Computed values

DFT (PBE) gives Ba4SeO3 in Pm-3m a volume of 26 Å³/atom. When Pt (Fm-3m) is measured, the electron–phonon coupling constant is 0.6 (empirical, from tunnelling, Tc and specific heat). r2SCAN meta-GGA predicts that Pt has an electron-phonon coupling constant λ of 0.697 and an electrons' mean free path at 300 K of 5.066 nm. DFT (PBEsol) predicts that MgO (+2.4% biaxial strain in the (001) plane, other dimensions held) has an energy relative to the unstrained cell of 11.71 meV/atom and a mean in-plane stress, positive in tension of 7.867 GPa. r2SCAN meta-GGA gives B2 YCu a density of states within about 0.2 eV of the Fermi level of 0.555 states/eV per atom and a mean Fermi velocity of 6.254 10⁵ m/s. r2SCAN meta-GGA predicts that cubic BeTe in No. 216 has a volume of 23 Å³/atom. DFT (PBE) gives tetragonal Zn3STe2 in No. 119 a hole mass (harmonic mean over directions) of 0.209 m_e, a shear modulus (Hill average) of 24.10 GPa, a Young's modulus (Hill average) of 62.35 GPa, an elastic constant C11 of 91.82 GPa and an elastic constant C12 of 24.36 GPa. r2SCAN meta-GGA gives trigonal TaWC in No. 156 (on the lattice of TaNbC) (remark: without LO-TO splitting) a highest zone-center phonon of 616 cm-1. PBE+D3(BJ) gives cubic BaZn in No. 221 a formation energy of -0.1 eV/atom.